Calculated properties

adsorbate-free Ru (0001) facet, O atom (in CO; bonded to C) of reacted W(CO)6 (split into C5O5W (on Ru) and CO (on Ru)), adsorption density 0.99 nm⁻² / PBEsol ΔSCF on r²SCAN+rVV10 geometries (remark: its lab check passed, but had no case like this; other products may be lower) / O 1s binding energy (referenced to the Fermi level, calibrated to one measured line) 530.42 eV
adsorbate-free Mo (110) facet, O atom (bonded to H and C, and to Mo of the surface) of intact adsorbed BuOH, adsorption density 0.89 nm⁻² / RPBE ΔSCF on r²SCAN+rVV10 geometries (remark: its lab check passed, but had no case like this) / O 1s binding energy (referenced to the Fermi level, calibrated to one measured line) 533.44 eV
hydroxyl-terminated wurtzite ZnO(0001) with bridging OH at a surface density of 5.6 nm⁻², surface O atom (bonded to Zn, and to Zr of the adsorbate; accepting an H bond from O; 0.5 Å above the adsorbate-free surface's top heavy atom) beside the adsorbed product of the step O-H* + Zr(NMe2)4 → O-Zr(NMe2)3* + HNMe2, adsorption density 0.92 nm⁻² / PBEsol ΔSCF on r²SCAN+rVV10 geometries (remark: its lab check passed, but had no case like this; the slab has an unscreened polarization field; the slab's own field lowers the top's lines by roughly 0.2 eV against the substrate's; the product may have lower forms) / EB(O 1s) (adsorbate-free surface E_vac = 0, calibrated to one experimental line) 532.77 eV / O 1s CLS relative to the substrate component -0.75 eV
adsorbate-free Al (111) facet, O atom (bonded to 2 H, and to Al of the surface) of intact adsorbed H2O, adsorption density 0.91 nm⁻² / RPBE ΔSCF on r²SCAN+rVV10 geometries (remark: its lab check passed, but had no case like this) / O 1s binding energy (referenced to the Fermi level, calibrated to one measured line) 534.11 eV
(101)-oriented α-cristobalite SiO2 with a single-silanol surface concentration of 4.9 × 10¹⁴ cm⁻², surface O atom (bonded to H and Si, and to Hf of the adsorbate; level with the adsorbate-free surface's top heavy atom) beside the adsorbed product of the step O-Hf(OMe)3* + H2S → O-Hf(OMe)2(SH)* + MeOH (earlier: Hf(OMe)4 monomer binds at O-H and loses OMe as MeOH), adsorption density 0.61 nm⁻² / r²SCAN ΔSCF on r²SCAN+rVV10 geometries (remark: its lab check passed, but had no case like this; the product may have lower forms) / EB(O 1s) (adsorbate-free surface E_vac = 0, calibrated to one experimental line) 539.38 eV / O 1s CLS relative to the substrate component 1.40 eV / initial-state O 1s chemical shift referenced to the substrate signal 1.25 eV / O 1s final-state shift vs. the substrate line 0.15 eV
hydroxylated (-111) surface of monoclinic HfO2 with 2.3 terminal and 2.3 bridging OH groups per nm², O atom (bonded to C, and to Hf of the surface; O-C 1.28 Å, O-surface Hf 2.22 Å) of intact adsorbed Mo(CO)6, adsorption density 0.76 nm⁻² / r²SCAN ΔSCF on r²SCAN+rVV10 geometries (remark: its lab check passed, but had no case like this; a bond of the surface opens) / EB(O 1s) (adsorbate-free surface E_vac = 0, calibrated to one experimental line) 536.50 eV / O 1s CLS relative to the substrate component 1.29 eV / initial-state O 1s chemical shift referenced to the substrate signal 0.78 eV / O 1s final-state shift vs. the substrate line 0.51 eV
amorphous Al2O3 surface at a coverage of 7.2 OH per nm², surface O atom (bonded to H and Al, and to Sn of the adsorbate; 0.2 Å below the adsorbate-free surface's top heavy atom) beside intact adsorbed SnCl4, adsorption density 0.90 nm⁻² / HSE06 ΔSCF on r²SCAN+rVV10 geometries (remark: its lab check passed, but had no case like this; one small patch, and a learned potential made the glass; the surface is metastable, as it has a lower form) / EB(O 1s) (adsorbate-free surface E_vac = 0, calibrated to one experimental line) 537.49 eV / O 1s CLS relative to the substrate component 1.50 eV
F/Si(100)-(2×1) (1 ML, one F per dimer atom), O atom (bonded to Mo) of intact adsorbed MoO2Cl2, adsorption density 0.85 nm⁻² / HSE06 ΔSCF on r²SCAN+rVV10 geometries (remark: its lab check passed, but had no case like this; a bond of the surface opens; less sure, as electrons probably drifted into a level that the hole pulls down) / EB(O 1s) (adsorbate-free surface E_vac = 0, calibrated to one experimental line) 537.13 eV
adsorbate-free W (110) facet, O atom (bonded to C and Hf) of intact adsorbed Hf(OMe)4, adsorption density 0.88 nm⁻² / PBEsol ΔSCF on r²SCAN+rVV10 geometries (remark: its lab check passed, but had no case like this) / O 1s binding energy (referenced to the Fermi level, calibrated to one measured line) 531.57 eV
hydroxylated β-Ga2O3(010), with 5.8 terminal OH and 5.8 bridging OH per nm², surface O atom (bonded to H and 2 Ga; donating an H bond to O; 1.7 Å below the surface's top heavy atom; one of 8 alike) / r²SCAN ΔSCF on r²SCAN+rVV10 geometries (remark: its lab check passed, but had no case like this) / EB(O 1s) (E_vac = 0, calibrated to one experimental line) 536.92 eV / O 1s CLS relative to the substrate component 1.18 eV / initial-state O 1s chemical shift referenced to the substrate signal 0.49 eV / O 1s final-state shift vs. the substrate line 0.69 eV
gaseous ethoxytrimethylsilane (SiMe3(OEt)), O atom (bonded to C and Si), isolated gas-phase molecule / HSE06 ΔSCF on r²SCAN+rVV10 geometries / EB(O 1s) (E_vac = 0, calibrated to one experimental line) 537.30 eV / shift in O 1s core ionisation energy relative to oxygen attached to 2 H in H2O gas -2.60 eV
amorphous InGaZnO4 surface at a coverage of 6.9 OH per nm², surface O atom (bonded to 2 H and 2 Zn; donating an H bond to F, donating an H bond to O; 0.1 Å below the adsorbate-free surface's top heavy atom) beside intact adsorbed MoF6, adsorption density 0.86 nm⁻² / r²SCAN ΔSCF on r²SCAN+rVV10 geometries (remark: its lab check passed, but had no case like this; one small patch, and a learned potential made the glass; the surface is metastable, as it has a lower form; at best metastable, as a reacted form is lower; a bond of the surface opens) / EB(O 1s) (adsorbate-free surface E_vac = 0, calibrated to one experimental line) 538.46 eV / O 1s CLS relative to the substrate component 3.92 eV / initial-state O 1s chemical shift referenced to the substrate signal 2.24 eV / O 1s final-state shift vs. the substrate line 1.68 eV
non-crystalline Al2O3 layer over a non-crystalline SiO2 underlayer, mean line of the regular O atoms inside the amorphous Al2O3 in a stack / PBEsol ΔSCF on HSE06 geometries (remark: one small model of the interface) / ECL(O 1s) − E_VBM(a-Al2O3) on a binding-energy scale calibrated to one measured line 529.80 eV
W(001)/o-Hf0.5Zr0.5O2/W(001) capacitor with an excess of 6.0 O/nm², O atom (bonded to 2 Zr at 2.02 to 2.04 Å and 1 W at 2.17 Å; 2.7 Å from the defect's centre; 2.1 Å into the orthorhombic Hf0.5Zr0.5O2 from the electrode's outer plane that the polarization points towards) at Cl on O's site (1.5 Å into the orthorhombic Hf0.5Zr0.5O2 from the electrode's outer plane that the polarization points towards) in a stack / r²SCAN ΔSCF (remark: atoms' shifts narrowly missed their lab check; one small model of the interface; the stack has a lower, rebuilt form; includes a wider rearrangement of the stack; the oxide's binding energies are probably too high) / O 1s binding energy relative to the Fermi level, calibrated to one measured line 530.39 eV
clean monoclinic ZrO2(-111) surface, surface O atom (bonded to O and 3 Zr; 2.5 Å below the adsorbate-free surface's top heavy atom; O-O 1.48 Å, O-Zr 2.21 to 2.28 Å) beside reacted F2 (split into 2 × F (on Zr)), adsorption density 0.75 nm⁻² / PBEsol ΔSCF on r²SCAN+rVV10 geometries (remark: its lab check passed, but had no case like this; other products may be lower; less sure, as electrons probably drifted into a level that the hole pulls down) / EB(O 1s) (adsorbate-free surface E_vac = 0, calibrated to one experimental line) 537.81 eV / O 1s CLS relative to the substrate component 2.47 eV
TiN(001)/monoclinic ZrO2(010)/TiN(001) capacitor with excess oxygen (5.5 atoms/nm²), O atom (bonded to 5 Ti at 2.08 to 2.33 Å; 0.1 Å from the defect's centre; in the electrode's outer plane) at an N vacancy (in the electrode's outer plane) in a stack / PBEsol ΔSCF on r²SCAN geometries (remark: atoms' shifts narrowly missed their lab check; one small model of the interface; includes a wider rearrangement of the stack; atoms move off their sites; the oxide's binding energies are probably too high) / O 1s binding energy relative to the Fermi level, calibrated to one measured line 530.55 eV
monoclinic HfO2(010) between TiN(001) electrodes with 3.7 more O per nm², O atom (bonded to 4 Hf at 2.05 to 2.22 Å; 2.6 Å from the defect's centre; 4.5 Å into the monoclinic HfO2(010) from the electrode's outer plane) at interstitial O (2.0 Å into the monoclinic HfO2(010) from the electrode's outer plane) in a stack / PBEsol ΔSCF on r²SCAN geometries (remark: atoms' shifts narrowly missed their lab check; one small model of the interface; includes a wider rearrangement of the stack; the oxide's binding energies are probably too high) / O 1s binding energy relative to the Fermi level, calibrated to one measured line 531.36 eV
gaseous isopropanol (iPrOH), O atom (bonded to H and C), isolated gas-phase molecule / r²SCAN ΔSCF on r²SCAN+rVV10 geometries / EB(O 1s) (E_vac = 0, calibrated to one experimental line) 538.50 eV / shift in O 1s core ionisation energy relative to oxygen attached to 2 H in H2O gas -1.40 eV / initial-state contribution to the O 1s core-level shift relative to O bonded to 2 H in gas-phase H2O -0.25 eV / final-state effect on the O 1s core-electron binding energy shift from O bonded to 2 H in gaseous H2O -1.15 eV
bare Co(0001), O atom (in Cl3MoO; bonded to Mo, and to 3 Co of the surface) of the adsorbed product of the step MoOCl4 → MoOCl3* + Cl*, coverage 1.19 per nm² / PBEsol ΔSCF on r²SCAN+rVV10 geometries (remark: its lab check passed, but had no case like this; the product may have lower forms) / O 1s binding energy (referenced to the Fermi level, calibrated to one measured line) 530.63 eV
adsorbate-free Rh (111) facet, O atom (in CHO2; bonded to C, and to Rh of the surface) of reacted HCOOH (split into CHO2 (on Rh) and H (on Rh)), adsorption density 1.01 nm⁻² / r²SCAN ΔSCF on r²SCAN+rVV10 geometries (remark: other products may be lower) / O 1s binding energy (referenced to the Fermi level, calibrated to one measured line) 530.94 eV
bare MgO(100), surface O atom (bonded to 4 Mg, and to Ti of the adsorbate; 0.5 Å above the adsorbate-free surface's top heavy atom) beside intact adsorbed TiCl4, coverage 0.71 per nm² / r²SCAN ΔSCF on r²SCAN+rVV10 geometries (remark: its lab check passed, but had no case like this; a bond of the surface opens) / EB(O 1s) (adsorbate-free surface E_vac = 0, calibrated to one experimental line) 535.91 eV / O 1s CLS relative to the substrate component 2.04 eV / initial-state O 1s chemical shift referenced to the substrate signal 2.82 eV / O 1s final-state shift vs. the substrate line -0.78 eV
amorphous SiO2 between Mo(110) electrodes with 1.8 more O per nm², O atom (bonded to 1 Si at 1.64 Å and 2 Mo at 2.15 to 2.16 Å; 1.6 Å into the amorphous SiO2 from the electrode's outer plane) in a stack / r²SCAN ΔSCF (remark: atoms' shifts narrowly missed their lab check; one small model of the interface; the stack has a lower, rebuilt form; the oxide's binding energies are probably too high) / O 1s binding energy relative to the Fermi level, calibrated to one measured line 531.13 eV
pristine IrO2 (110) facet, surface O atom (bonded to 3 Ir; 3.2 Å below the surface's top heavy atom; one of 6 alike) / PBEsol ΔSCF on r²SCAN+rVV10 geometries (remark: its lab check passed, but had no case like this; the thin slab distorts) / O 1s binding energy (referenced to the Fermi level, calibrated to one measured line) 531.01 eV / O 1s CLS relative to the substrate component 0.42 eV
clean (101) face of TiO2 in the anatase structure / HSE06 ΔSCF on r²SCAN+rVV10 geometries / bulk-like O 1s binding energy at about 6 Å depth (vacuum-level reference, calibrated using one measured line) 535.64 eV